Computed values

At the r²SCAN+rVV10 on rev-vdW-DF2 geometries level, an ordered monolayer of the carboxylic acid C13H26O2 (R-COOH → RCOO* + ½ H2, R = dodecyl) on (100) face of bare copper (5.26 molecules per nm², 2 per cell) (remark: this kind of calculation missed its lab check; such changes were mostly too negative) shows a change in work function on coating of -0.83 eV.